{"compound": "ordered Si₀.₅Ge₀.₅", "space_group": "P6̄m2", "method": "HSE06", "computed band gap [eV]": 1.0, "measured": "Si0.5Ge0.5 (alloy, amorphous): optical gap 1.45 eV (film, hydrogenated a-Si,Ge:H, about 50 at.% Ge, glow discharge, Tauc plot)"}
{"compound": "AuCu3-type LaBi₃", "method": "MACE-MPA-0 (machine-learned potential)", "arithmetic mean of the Voigt and Reuss shear moduli [GPa]": 5.39, "Young's modulus E in the Hill approximation [GPa]": 15.65, "single-crystal elastic constant C11 [GPa]": 53.61, "single-crystal elastic constant C12 [GPa]": 52.06, "single-crystal elastic constant C44 [GPa]": 14.48, "Hill-averaged Poisson ratio": 0.450}
{"compound": "MgAgZn₂", "space_group": "Fm3̄m", "method": "PBE", "volume [A^3/atom]": 17}
{"compound": "TiTaN2", "space_group": "P-6m2", "system": "at 4 GPa", "method": "r2SCAN+rVV10", "DOS near E_F (about ±0.2 eV) [states/eV per atom]": 0.429, "⟨v_F⟩ [10⁵ m/s]": 3.872}
{"compound": "indium monosulfide (InS)", "system": "isolated sheet, biaxial strain ε_∥ = -0.5%", "method": "HSE06@PBE", "computed band gap [eV]": 2.7}
{"compound": "WSeO6", "space_group": "Pmm2", "method": "PBEsol", "D_calc [g/cc]": 5.556, "average distance from each atom to its closest neighbor [angstrom]": 1.778, "lattice parameter a [angstrom]": 3.700, "b lattice parameter [angstrom]": 7.324, "length of lattice vector c [angstrom]": 3.957, "average nearest-neighbor distance at the 5-coordinate Se site [angstrom]": 1.823}
{"compound": "Cd3Al2Ge3C2", "space_group": "P-6m2", "system": "at 3 GPa", "method": "r2SCAN", "lattice parameter a [angstrom]": 3.756, "length of lattice vector c [angstrom]": 14.96, "D_calc [g/cc]": 5.749, "average distance from each atom to its closest neighbor [angstrom]": 2.228}
{"compound": "cubic calcium titanium oxide", "system": "at 3 gigapascals", "method": "LDA", "remark": "without LO-TO splitting", "highest-frequency Γ mode without LO–TO splitting [1/cm]": 645}